The (001) surface of CaBi2O4 (P-1) was studied in DFT (r2SCAN), where its surface energy equals 0.06 J/m². Within r2SCAN+rVV10, tetrafluorophosphorane (PHF4) (P21/c) is found to have a density of 2.54 g/cm³, an energy above competing phases of 24 meV/atom and a cohesive energy of 3.85 eV/atom. spodumene (AlLiO6Si2) was studied in DFT (r2SCAN), where its shear modulus equals 85 GPa and its Young's modulus equals 215 GPa. Measurements on it find a shear modulus of 72 GPa (spodumene, single crystal, 298 K, isotropic aggregate value). Measurements on AlLiO6Si2 (keatite type, P41212) find a Young's modulus of 118 GPa (ceramic). Within r2SCAN, quasi-harmonic to first order, LiMn2Te3 (Imm2) is found to have a mean linear thermal expansion at 300 K by r2SCAN of 6.8 10⁻⁶/K, a mean linear thermal expansion from 300 to 1000 K by r2SCAN of 8.0 10⁻⁶/K, a mean Grüneisen parameter at 300 K by r2SCAN of 0.47 and a thermal pressure coefficient at 300 K by r2SCAN of 0.60 MPa/K. Within phonons alone in r2SCAN, at 300 K, Al5Au3Lu2 (Cmc21) is found to have a mean free path of electrons at 300 K in r2SCAN of 10.3 nm. Within B3LYP, Al3B2Li5Te10 (I-4) is found to have a density of 4.13 g/cm³. Within AMSET without the carriers' screening of phonons (r2SCAN's bands fitted to HSE06's, with spin-orbit coupling), CsSbSn (P3m1) (temperature: 600, bands: hse06, carriers: holes, doping: 19) is found to have a Seebeck coefficient with 10¹⁹ holes per cm³ at 600 K by AMSET of 214 μV/K. Within r2SCAN+rVV10, CdHg2K2S4 (Pbcn) is found to have a shear modulus of 14 GPa and a Young's modulus of 37 GPa.